{"formula": "Tc₃Pt", "sg": "#194", "xc": "DFT (r2SCAN)", "volume [Å³ per atom]": 14.3}